The neutral point defect Mo_{Ge} (site 3 of 3) in Mo4Ge3Si5 (No. 99) (pure-element reservoirs, 48-atom supercell) was studied in DFT-PBEsol, where its defect formation enthalpy ΔHf equals 2.69 eV.

A neutral Th vacancy in BaThP2O8 (C2/c) (48-atom cell, from the pure elements) was studied in r²SCAN+D4, where its defect formation enthalpy ΔHf equals 20.12 eV.

The neutral point defect V_{S} (next to 2 Cd and 2 Mg) in MgCd5S2Te4 (No. 8) (pure-element reservoirs, 24-atom supercell) was studied in r²SCAN+SOC (remark: doubtful: it includes the strain energy of another functional's geometry), where its defect formation enthalpy ΔHf equals 3.47 eV.

The neutral point defect As_{i} in Ga4Al3As7 (No. 1) (pure-element reservoirs, 42-atom supercell) was studied in rev-vdW-DF2 (remark: doubtful: it includes the strain energy of another functional's geometry), where its defect formation enthalpy ΔHf equals 3.73 eV.

Within DFT-PBEsol, a neutral Sb vacancy in ScAg2Sb (P4/mmm) (32-atom cell, from the pure elements) is found to have a defect formation enthalpy ΔHf of 2.56 eV.

A neutral Al-on-Ga antisite in BaZnGa2Al (I-4m2) (25-atom cell, from the pure elements) was studied in DFT-HSE06 (remark: doubtful: it includes the strain energy of another functional's geometry), where its defect formation enthalpy ΔHf equals 0.36 eV.

Within r²SCAN+rVV10, a neutral Si vacancy in HfGeSi2O8 (Immm) (48-atom cell, from the pure elements) (remark: doubtful: it includes the strain energy of another functional's geometry) is found to have a defect formation enthalpy ΔHf of 13.79 eV.

Within DFT-HSE06, the neutral point defect V_{Mg} (site 2 of 5) in CaMg14Hf (No. 123) (pure-element reservoirs, 32-atom supercell) (remark: doubtful: it includes the strain energy of another functional's geometry) is found to have a defect formation enthalpy ΔHf of 0.79 eV.

Within DFT-PBEsol, the neutral point defect Ga_{As} (next to 1 Al and 3 Ga) in Ga3AlAs2Sb2 (No. 1) (pure-element reservoirs, 32-atom supercell) is found to have a defect formation enthalpy ΔHf of 1.67 eV.

Within BEEF-vdW, the neutral point defect V_{Ag} (5-fold site) in Sr2Ag3AlSn4 (No. 115) (pure-element reservoirs, 30-atom supercell) (remark: doubtful: it includes the strain energy of another functional's geometry) is found to have a defect formation enthalpy ΔHf of 0.14 eV.

A neutral Pt vacancy (site 2 of 5) in Pt5Se9Te (P1) (30-atom cell, from the pure elements) was studied in DFT-r2SCAN (remark: doubtful: it includes the strain energy of another functional's geometry), where its defect formation enthalpy ΔHf equals 3.02 eV.

Within r²SCAN+SOC, a neutral Se vacancy in TaMoS3Se (P-3m1) (36-atom cell, from the pure elements) (remark: doubtful: it includes the strain energy of another functional's geometry) is found to have a defect formation enthalpy ΔHf of 2.22 eV.

The neutral point defect V_{O} in BaAu2O2 (No. 141) (pure-element reservoirs, 30-atom supercell) was studied in DFT (LDA) (remark: doubtful: it includes the strain energy of another functional's geometry), where its defect formation enthalpy ΔHf equals 2.74 eV.

The neutral point defect Rh_{Pt} in Sr2Rh3Pt (No. 166) (pure-element reservoirs, 24-atom supercell) was studied in r²SCAN+D3(BJ)-ATM, where its defect formation enthalpy ΔHf equals 1.24 eV.

The neutral point defect V_{Se} (next to 2 Hg and 2 Zn) in HgZnSeTe (No. 1) (pure-element reservoirs, 32-atom supercell) was studied in r²SCAN+SOC (remark: doubtful: it includes the strain energy of another functional's geometry), where its defect formation enthalpy ΔHf equals 2.25 eV.

Within PBEsol+D3(BJ), the neutral point defect V_{O} (site 2 of 2) in Ca2ZnO3 (No. 71) (pure-element reservoirs, 30-atom supercell) (remark: doubtful: it includes the strain energy of another functional's geometry) is found to have a defect formation enthalpy ΔHf of 5.82 eV.